Simulation summary

PBEsol on HSE06 geometries predicts that interstitial C (charge 0; 1.1 Å into the amorphous SiO2 from the interface; nearest its centre are C at 0.0 Å, O at 1.3 Å and O at 1.3 Å) in a stack of SiO2 on (1-100) 4H-SiC (remark: atoms' shifts narrowly missed their lab check; one small model of the interface) has an initial-state O 1s binding-energy shift caused by the defect (one atom 2.8 Å from the defect's centre) of 0.33 eV, an initial-state O 1s binding-energy shift caused by the defect (one atom 2.9 Å from the defect's centre) of 0.61 eV, an initial-state C 1s binding-energy shift caused by the defect (one atom 3.1 Å from the defect's centre) of 0.30 eV, an initial-state O 1s binding-energy shift caused by the defect (one atom 3.3 Å from the defect's centre, the lower in value of 2 sorts there) of -0.18 eV, an initial-state O 1s binding-energy shift caused by the defect (one atom 3.3 Å from the defect's centre, the higher in value of 2 sorts there) of 0.40 eV and an initial-state C 1s binding-energy shift caused by the defect (one atom 3.3 Å from the defect's centre) of -2.60 eV. PBEsol on HSE06 geometries predicts that an O vacancy (charge +1; spin moment 1 μB; 0.5 Å into the amorphous Al2O3 from the interface; nearest its centre are Al at 1.8 Å, Zr at 2.0 Å and O at 2.1 Å) in a stack of all-amorphous ZrO2-on-Al2O3 stack (remark: atoms' shifts narrowly missed their lab check; one small model of the interface) has an initial-state O 1s binding-energy shift caused by the defect (mean over 2 atoms 2.9 Å from the defect's centre) of -0.15 eV, an initial-state O 1s binding-energy shift caused by the defect (one atom 3.0 Å from the defect's centre) of 0.14 eV, an initial-state O 1s binding-energy shift caused by the defect (one atom 3.1 Å from the defect's centre) of 0.15 eV, an initial-state O 1s binding-energy shift caused by the defect (one atom 3.3 Å from the defect's centre, the 3rd highest in value of 3 sorts there) of -0.28 eV, an initial-state O 1s binding-energy shift caused by the defect (one atom 3.3 Å from the defect's centre, the 2nd highest in value of 3 sorts there) of 0.10 eV and an initial-state O 1s binding-energy shift caused by the defect (one atom 3.3 Å from the defect's centre, the highest in value of 3 sorts there) of 0.19 eV. PBEsol on HSE06 geometries gives an O vacancy (charge 0; 0.8 Å into the amorphous SiO2 from the SiO2/Hf0.5Zr0.5O2 interface nearest the channel's lower face; nearest its centre are O at 0.8 Å, Si at 2.1 Å and Hf at 2.2 Å) in a stack of Hf0.5Zr0.5O2/SiO2 gate stack on Si(001) (remark: atoms' shifts narrowly missed their lab check; one small model of the interface; atoms move off their sites) an initial-state O 1s binding-energy shift caused by the defect (one atom 3.3 Å from the defect's centre, the higher in value of 2 sorts there) of 0.11 eV, an initial-state Si 2p binding-energy shift caused by the defect (one atom 3.3 Å from the defect's centre) of -0.02 eV, an initial-state Si 2p binding-energy shift caused by the defect (one atom 3.4 Å from the defect's centre) of 0.04 eV, an initial-state Si 2p binding-energy shift caused by the defect (one atom 3.9 Å from the defect's centre) of -0.65 eV and an initial-state O 1s binding-energy shift caused by the defect (one atom 3.9 Å from the defect's centre) of 0.00 eV. PBEsol on HSE06 geometries gives an O vacancy with added N (charge +5; 0.5 Å into the amorphous InGaZnO4 from the interface; nearest its centre are N at 0.0 Å, O at 1.2 Å and O at 1.4 Å) in a stack of all-amorphous SiO2-on-InGaZnO4 stack (remark: atoms' shifts narrowly missed their lab check; one small model of the interface; includes a wider rearrangement of the stack; an unsure alignment; atoms move off their sites; the passivant doesn't stay bonded at the defect) an initial-state O 1s binding-energy shift caused by the defect (one atom 1.2 Å from the defect's centre) of 3.38 eV, an initial-state O 1s binding-energy shift caused by the defect (one atom 1.4 Å from the defect's centre) of 2.46 eV, an initial-state O 1s binding-energy shift caused by the defect (one atom 2.6 Å from the defect's centre) of 1.45 eV, an initial-state Si 2p binding-energy shift caused by the defect (one atom 2.6 Å from the defect's centre) of 0.89 eV, an initial-state In 3d binding-energy shift caused by the defect (one atom 2.9 Å from the defect's centre) of 1.78 eV and an initial-state O 1s binding-energy shift caused by the defect (one atom 3.0 Å from the defect's centre, the lower in value of 2 sorts there) of 0.29 eV. PBEsol on HSE06 geometries gives a regular Si-Si bond with added 2 H (charge 0; 1.2 Å into the amorphous SiO2 from the interface; nearest its centre are Si at 1.2 Å, H at 1.3 Å and O at 1.5 Å) in a stack of SiO2 on (001) silicon (remark: atoms' shifts narrowly missed their lab check; one small model of the interface) an initial-state O 1s binding-energy shift caused by the defect (one atom 4.0 Å from the defect's centre) of 0.04 eV, an initial-state Si 2p binding-energy shift caused by the defect (one atom 4.1 Å from the defect's centre) of -0.10 eV, an initial-state O 1s binding-energy shift caused by the defect (one atom 4.2 Å from the defect's centre) of 0.03 eV, an initial-state O 1s binding-energy shift caused by the defect (one atom 4.7 Å from the defect's centre) of 0.09 eV, an initial-state Si 2p binding-energy shift caused by the defect (one atom 4.7 Å from the defect's centre) of 0.02 eV and an initial-state Si 2p binding-energy shift caused by the defect (one atom 4.9 Å from the defect's centre) of 0.11 eV. PBEsol on HSE06 geometries predicts that N on O's site with added H (charge +6; 3.7 Å into the amorphous InGaZnO4 from the interface; nearest its centre are O at 0.8 Å, H at 1.1 Å and N at 1.1 Å) in a stack of all-amorphous Al2O3-on-InGaZnO4 stack (remark: atoms' shifts narrowly missed their lab check; one small model of the interface; includes a wider rearrangement of the stack; an unsure alignment; atoms move off their sites) has an initial-state O 1s binding-energy shift caused by the defect (one atom 0.8 Å from the defect's centre) of 3.23 eV, an initial-state O 1s binding-energy shift caused by the defect (one atom 1.5 Å from the defect's centre) of 3.48 eV, an initial-state O 1s binding-energy shift caused by the defect (one atom 2.1 Å from the defect's centre) of 2.25 eV, an initial-state Ga 2p binding-energy shift caused by the defect (one atom 2.9 Å from the defect's centre) of 1.14 eV, an initial-state O 1s binding-energy shift caused by the defect (one atom 3.0 Å from the defect's centre) of 2.22 eV and an initial-state O 1s binding-energy shift caused by the defect (one atom 3.1 Å from the defect's centre) of 1.03 eV. PBEsol on HSE06 geometries predicts that interstitial O (charge 0; 0.7 Å into the amorphous SiO2 from the interface; nearest its centre are O at 0.0 Å, Si at 1.6 Å and Hf at 2.0 Å) in a stack of all-amorphous HfO2-on-SiO2 stack (remark: atoms' shifts narrowly missed their lab check; one small model of the interface; includes a wider rearrangement of the stack; atoms move off their sites) has an initial-state O 1s binding-energy shift caused by the defect (mean over 2 atoms 3.8 Å from the defect's centre) of -0.08 eV and an initial-state Si 2p binding-energy shift caused by the defect (one atom 3.8 Å from the defect's centre) of -0.08 eV. PBEsol on HSE06 geometries gives an O vacancy with added NH (charge 0; 0.2 Å into the amorphous Si4O5N2 from the interface; nearest its centre are H at 0.5 Å, N at 0.5 Å and Si at 1.9 Å) in a stack of Si4O5N2 on (001) silicon (remark: atoms' shifts narrowly missed their lab check; one small model of the interface) an initial-state O 1s binding-energy shift caused by the defect (one atom 3.0 Å from the defect's centre) of 0.03 eV, an initial-state O 1s binding-energy shift caused by the defect (one atom 3.1 Å from the defect's centre) of 0.03 eV, an initial-state Si 2p binding-energy shift caused by the defect (mean over 3 atoms 3.3 Å from the defect's centre) of 0.11 eV, an initial-state O 1s binding-energy shift caused by the defect (one atom 3.3 Å from the defect's centre) of 0.07 eV, an initial-state Si 2p binding-energy shift caused by the defect (one atom 3.5 Å from the defect's centre) of -0.01 eV and an initial-state O 1s binding-energy shift caused by the defect (one atom 3.6 Å from the defect's centre) of 0.05 eV.